| crystal | symmetry | system | method | result |
|---|---|---|---|---|
| tetragonal Ti$_2$NiZn$_5$(100) surface | #139 | 3.8-Å-thick slab | DFT (PBEsol) | work function Φ 4.1 eV |
| Rb2Pt4SeS5 | Cm | - | DFT (PBEsol) | volume 24 Å3/atom |
| orthorhombic TiMo$_5$PtAl | #25 | neutral titanium antisite on the aluminum site (TiAl), 32-atom supercell, elemental reference states | DFT (PBEsol) | formation energy 0.4 eV |
| tetragonal FePt$_3$ | #123 | iridium atom occupying a platinum lattice site (IrPt) (site 2 of 2), substitution level 1/24 | r2SCAN meta-GGA | lattice constant a 3.894 Å; lattice constant c 3.856 Å; average nearest-neighbor distance at the 12-coordinate dopant site 2.728 Å; relative change in volume per atom -0.243 % |